cubic NbWFe₄ (F4̄3m) was studied in r2SCAN (remark: metallic, and in good metals electrons carry most of the heat), where its ratio of bulk modulus to shear modulus equals 1.80, its longitudinal wave speed cL equals 5.83 km/s, its transverse speed of sound equals 3.29 km/s, its Debye-averaged speed of sound equals 3.66 km/s, its Debye temperature equals 461 K and its κL,min equals 1.2 W m-1 K-1. Within r2SCAN+rVV10, orthorhombic Ba₃ThSe₇ (Imm2) is found to have a ratio of bulk modulus to shear modulus of 2.07, a longitudinal wave speed cL of 3.55 km/s, a transverse speed of sound of 1.92 km/s, a Debye-averaged speed of sound of 2.15 km/s, a Debye temperature of 202 K and a κL,min of 0.41 W m-1 K-1. hexagonal Ba₃Ta₆Si₄O₂₆ (P6̄2m) was studied in r2SCAN, where its ratio of bulk modulus to shear modulus equals 1.35, its longitudinal wave speed cL equals 6.00 km/s, its transverse speed of sound equals 3.66 km/s, its Debye-averaged speed of sound equals 4.04 km/s, its Debye temperature equals 499 K and its κL,min equals 1.3 W m-1 K-1. Within r2SCAN, LaRuRhSi2 (I-4m2) (remark: metallic, and in good metals electrons carry most of the heat) is found to have a ratio of bulk modulus to shear modulus of 1.49, a longitudinal wave speed cL of 5.77 km/s, a transverse speed of sound of 3.44 km/s, a Debye-averaged speed of sound of 3.80 km/s, a Debye temperature of 434 K and a κL,min of 1.0 W m-1 K-1. Within r2SCAN, TaOsSb (F-43m) is found to have a ratio of bulk modulus to shear modulus of 2.45, a longitudinal wave speed cL of 4.80 km/s, a transverse speed of sound of 2.47 km/s, a Debye-averaged speed of sound of 2.76 km/s, a Debye temperature of 304 K and a κL,min of 0.74 W m-1 K-1. Within r2SCAN, monoclinic Ag₅Se₂F₂ (C2/m) (remark: metallic, and in good metals electrons carry most of the heat) is found to have a ratio of bulk modulus to shear modulus of 5.03, a longitudinal wave speed cL of 3.03 km/s, a transverse speed of sound of 1.20 km/s, a Debye-averaged speed of sound of 1.36 km/s, a Debye temperature of 151 K and a κL,min of 0.42 W m-1 K-1. rhombohedral YAu₃F₁₂ (R3̄c) was studied in r2SCAN, where its ratio of bulk modulus to shear modulus equals 2.96, its longitudinal wave speed cL equals 3.40 km/s, its transverse speed of sound equals 1.64 km/s, its Debye-averaged speed of sound equals 1.84 km/s, its Debye temperature equals 221 K and its κL,min equals 0.60 W m-1 K-1. Within r2SCAN, orthorhombic Lu(SeO₃)Cl (Pnma) is found to have a ratio of bulk modulus to shear modulus of 1.89, a longitudinal wave speed cL of 3.93 km/s, a transverse speed of sound of 2.19 km/s, a Debye-averaged speed of sound of 2.44 km/s, a Debye temperature of 278 K and a κL,min of 0.68 W m-1 K-1.